PET-MAD-S 1.6 (machine-learned potential) predicts that Ti₃Nb₃Al₂C₄ (space group No. 164) has a shear modulus (Hill average) of 123.9 GPa, a Young's modulus (Hill average) of 300.9 GPa, an elastic constant C11 of 336.8 GPa, an elastic constant C12 of 94.12 GPa, an elastic constant C13 of 105.4 GPa and an elastic constant C33 of 300.3 GPa.

r²SCAN+D3(BJ) gives ZnTlF₆ (space group No. 2) a volume of 13.6 Å³/atom.

GGA-PBEsol predicts that In₃Se₂SF₃ (space group No. 155) has a lowest optical phonon at the zone centre (negative if imaginary) of -125.5 cm⁻¹.

r²SCAN predicts that Ba₂PdPtGe₆ (space group No. 38) has a volume of 21.8 Å³/atom.

RPA@r²SCAN predicts that Ta2Ge (space group I4/mmm) has an energy of formation of -0.20 eV/atom.

GFN1-xTB (tight binding) gives InGa2Al2As5 (space group I-4m2) (+3% uniaxial strain along [110], other dimensions held) a lowest optical phonon at the zone centre (negative if imaginary) of 33.89 cm⁻¹.

GGA-PBEsol gives Ag₂HgSnTe₄ (space group No. 121) an elastic constant C44 of 19.47 GPa, a Poisson's ratio (Hill average) of 0.367, a longitudinal speed of sound in a polycrystal of 3.078 km/s, a transverse speed of sound in a polycrystal of 1.412 km/s and an elastic Debye temperature of 147.9 K.

r²SCAN predicts that AgZr₆Al (space group No. 123) (same cell size and shape as MgZr₆Al) has a resistivity from phonons at 300 K (in the basal plane) of 87.72 μΩ cm, a resistivity from phonons at 300 K (along c) of 105.3 μΩ cm, an electron-phonon coupling constant λ of 0.675 and an electrons' mean free path at 300 K of 2.239 nm.

HSE predicts that K2BrCl (space group P-6m2) has a computed band gap of 5.61 eV.

r²SCAN gives Al4NP3 (space group Amm2) a density of 2.535 g/cm³, a mean distance to the nearest neighbour of 2.146 Å, a lattice constant a of 3.673 Å, a lattice constant b of 7.386 Å, a lattice constant c of 10.38 Å and a mean distance from the Al site to its first shell of neighbours of 2.212 Å.

HSEsol gives MgZr₂C (space group No. 160) a computed band gap of 0.00 eV.

vdW-DF2 gives Sn₂Pt₂S₆TeSe (space group No. 8) a mean electron mass of 0.45 m_e.

vdW-DF-cx gives Li₂CdSiSe₄ (space group No. 82) a computed smallest direct gap of 2.511 eV.

GGA-PBEsol predicts that La₃TeS₂ (space group No. 164) has an energy of formation of -2.02 eV/atom.

r²SCAN predicts that Cs₂Cd₂SSe₂ (space group No. 12) (+2% isotropic strain within the (100) plane) has an energy relative to the unstrained cell of 3.088 meV/atom and a mean in-plane stress, positive in tension of 0.717 GPa.

HSEsol gives MnCo₂Pb (space group No. 225) (remark: doubtful) a shear modulus (Hill average) of 51.78 GPa, a Young's modulus (Hill average) of 125.7 GPa, an elastic constant C11 of 112.1 GPa, an elastic constant C12 of 53.57 GPa, an elastic constant C44 of 75.86 GPa and a Poisson's ratio (Hill average) of 0.213.

HISS predicts that Nb₃As (space group No. 223) has a lowest optical phonon at the zone centre (negative if imaginary) of 120.1 cm⁻¹.

SevenNet-l3i5 (machine-learned potential) predicts that CuBSSe (space group Cc) has a volume of 15.7 Å³/atom.

DFT-LDA predicts that Hf₃MoRu₂ (space group No. 123) has an energy of formation of -0.53 eV/atom.

r²SCAN gives 3R-ScCuO₂ (under uniaxial strain of -2.4% in the [11̄00] direction, other dimensions fixed) a static permittivity of 12.0.

GGA-PBEsol predicts that Y3GaO (space group Pm-3m) has a bulk modulus of 93 GPa.

SCAN gives IrSF (space group No. 156) (pressure: 4 GPa) a computed band gap of 1.49 eV.

HSE predicts that Sr2MgZn (space group P4/mmm) (+3.38% shear strain between [100] and [001]) has a lowest optical phonon at the zone centre (negative if imaginary) of 74.79 cm⁻¹.

DFT-LDA predicts that ordered Mg₀.₅Hg₀.₅Te (space group No. 12) (remark: doubtful: it includes the strain energy of another functional's geometry) has an energy of formation of -0.39 eV/atom.

HISS+SOC predicts that LaAu2Si2 (space group I4/mmm) (remark: without LO-TO splitting) has a top optical phonon of 430 cm-1.

LDA+U+SOC predicts that Eu4SSe2Te (space group Cmmm) has a net moment of 3.48 μB/atom.

HSE predicts that ordered Cs₀.₇₅Rb₀.₂₅Br (space group No. 65) has a computed band gap of 5.42 eV.

r²SCAN gives LiLa₂AuO₂Te₂ (space group No. 115) (same cell size and shape as LiLa₂AuO₂Se₂) a mean distance to the nearest neighbour of 2.538 Å and a mean distance from the Te site to its 4 nearest neighbours of 2.708 Å.

PET-OMAD-S (machine-learned potential) predicts that YCs₂BiSeS₃ (space group No. 6) has a volume of 29.6 Å³/atom.

SevenNet-0 (machine-learned potential) gives Cs2LiYI6 (space group Fm-3m) an energy of formation of -1.59 eV/atom.

SOGGA predicts that ordered PbSe₀.₅Te₀.₅ (space group No. 129) (+0.8% isotropic strain within the (001) plane) has a volume of 31.0 Å³/atom.

DFT-LDA predicts that Ir₂Si (space group No. 225) has a volume of 14.3 Å³/atom.